## trigonal Zn<sub>3</sub>ZrY<sub>2</sub> (space group P-3m1), (10-10) slab, 8.4 Å thin film
r2SCAN+SOC results
work function: 3.1 eV